Simulation summary

At the r²SCAN on HSE06 geometries level, a bismuth–gold defect pair (Bi_Si–Au_Si) in c-Si (charge -1, spin 1/2, about C1 symmetry, nucleus: Au with 3 Si at 2.35 to 2.38 Å and 1 Bi at 2.78 Å, part of the defect, 2.38 Å from the atom with the most spin) (remark: transition-metal guests' couplings missed their lab check; the orbital term is left out, and may be large) shows a ¹⁹⁷Au Fermi contact term a_iso of -43.2 MHz and a dipolar part T of the ¹⁹⁷Au hyperfine coupling (A∥ = a_iso + 2T) of 18.9 MHz.

According to r²SCAN on HSE06 geometries, substitutional gold on the silicon site in zincblende SiC (3C polytype, charge +1, spin 1, about C1 symmetry, nucleus: Au with 4 C at 2.10 to 2.12 Å, part of the defect, 2.12 Å from the atom with the most spin) (remark: transition-metal guests' couplings missed their lab check; the ground state is unsure; the orbital term is left out, and may be large) has a ¹⁹⁷Au Fermi contact term a_iso of -71.8 MHz and a dipolar part T of the ¹⁹⁷Au hyperfine coupling (A∥ = a_iso + 2T) of -9.86 MHz.

At the DD-PBE0 on HSE06 geometries level, a substitutional gold impurity in cubic diamond (C) (charge -2, spin 1/2, about Cs symmetry, nucleus: Au with 7 C at 1.91 to 2.53 Å, part of the defect, 1.92 Å from the atom with the most spin) (remark: transition-metal guests' couplings missed their lab check; the orbital term is left out, and may be large) shows a ¹⁹⁷Au Fermi contact term a_iso of -40.2 MHz and a dipolar part T of the ¹⁹⁷Au hyperfine coupling (A∥ = a_iso + 2T) of 37.7 MHz.

At the PBEsol on HSE06 geometries level, substitutional gold on the gallium site in ZB GaAs (charge +1, spin 3/2, about C3v symmetry, nucleus: Au with 4 As at 2.51 to 2.53 Å, part of the defect and with the most spin) (remark: transition-metal guests' couplings missed their lab check; the ground state is unsure; not a gapped ground state in this method; the orbital term is left out, and may be large) shows a ¹⁹⁷Au Fermi contact term a_iso of -17.1 MHz and a dipolar part T of the ¹⁹⁷Au hyperfine coupling (A∥ = a_iso + 2T) of 1.24 MHz.